DFT results

hcp yttrium, neutral interstitial carbon (Cᵢ), 36-atom supercell, elemental reference states / PET-OMat-S (machine-learned potential) / E_form: -0.6 eV
In₂GaAlO₆ in P1, No. 1, neutral gallium on the indium site (GaIn) (4-fold site), 30-atom supercell, elemental reference states / DFT-PBE (remark: doubtful: it includes the strain energy of another functional's geometry) / E_form: -1.2 eV
Re2MoO9 in Cmmm, neutral Mo-on-Re antisite, 24-atom cell, from the pure elements / DFT-PBE (remark: doubtful) / E_form: -1.6 eV
B1 lithium chloride, neutral interstitial hydrogen (Hᵢ), Li-rich case, periodic cell with 32 atoms / MS2 (remark: doubtful: it includes the strain energy of another functional's geometry) / E_form: 3.0 eV
PdNiGeSi in P2₁/m, No. 11, neutral germanium vacancy (VGe), 32-atom supercell, elemental reference states / DFT-PBEsol / E_form: 1.7 eV
MgZn₃O₄ in Cm, No. 8, neutral zinc vacancy (VZn) (site 3 of 3), biaxially strained by -2.4% in the (112̄0) plane, supercell of 32 atoms, pure-element chemical potentials / PET-OMat-S (machine-learned potential) / E_form: 5.3 eV
MgZnSn2O6 in R3, neutral Zn vacancy, 40-atom cell, from the pure elements / MACE-MPA-0 (machine-learned potential) / E_form: 4.8 eV
rocksalt indium nitride in Fm3̄m, No. 225, neutral native indium interstitial (Inᵢ), In-rich case, periodic cell with 32 atoms / revPBE (remark: doubtful: it includes the strain energy of another functional's geometry) / E_form: 11.1 eV